DFT results

crystal; space group; system; method; remark; mean electron effective mass [m_e]
hexagonal lanthanum sesquioxide; P-3m1; under uniaxial strain of +1% in the [1-100] direction; PBE; doubtful; 1.50
lead(II) titanate; Amm2; -; PBE; -; 0.99
WSTe; R3m; 1 GPa; LDA; -; 0.41
MgScGaO4; R3m; +4.5% uniaxial strain along [0001]; optB86b-vdW; -; 0.41
ScTeCl; -; atomically thin sheet, -1% uniaxial strain along the shortest lattice vector; r2SCAN; -; 0.89
potassium metagermanate; C2/c; -; PBE; -; 0.52
In2Ga3AlN6; P3m1; -; PBEsol; -; 0.10
ordered Mg0.5Zn0.5O; Cm; under uniaxial strain of +1.5% in the [010] direction; r2SCAN+rVV10; -; 0.29
ordered Sn0.75Ge0.25O2; C2/m; under biaxial strain of +2% in the (001) plane; PBEsol; -; 0.16
cubic HfO2; Fm-3m; at 9 GPa; MS2; -; 0.82
CaTi2GeO6; Fm-3m; 6 GPa; optB88-vdW; -; 0.55
KLiTa2O6; R3; (0001) in-plane biaxial strain of +2.4%, no out-of-plane cell relaxation; PBE; -; 0.82